DFT results

Compound  Space group  System  Functional  Heat of solution of Al [eV]  Heat of solution of Al at saturation [eV]  Change of volume by one atom of Al [Å³]
iron cobalt germanide Fe$_{3}$Co$_{4}$Ge$_{2}$  P$\bar{3}$m1, #164  single aluminum impurity atom  DFT (r2SCAN)  -0.92  -0.12  0.2
ScZr6N8  Fm-3m  dilute Al solute  DFT (r2SCAN)  -1.84  0.45  -4.3
FeIr$_{4}$ intermetallic  I4/m, #87  single aluminum impurity atom  DFT (r2SCAN)  -1.62  0.48  1.1
tantalum molybdenum carbide Ta$_{2}$Mo$_{2}$C$_{3}$  C2/m, #12  single aluminum impurity atom  DFT (PBEsol)  0.72  1.21  -3.2
α-divanadium carbide  -  single aluminum impurity atom  DFT (r2SCAN)  1.01  1.75  1.0
manganese cobalt germanide MnCo$_{4}$Ge$_{6}$  I$\bar{4}$2m, #121  single aluminum impurity atom  DFT (r2SCAN)  -0.64  0.23  -0.6
WRu3  P63/mmc  dilute Al solute  DFT (r2SCAN)  -0.95  0.74  0.8
C40 niobium disilicide  P6$_{2}$22, #180  single aluminum impurity atom  DFT (r2SCAN)  -0.14  0.17  2.9
Zr3Ru4Ga  P4/mmm  dilute Al solute  DFT (r2SCAN)  -1.63  -0.09  -8.4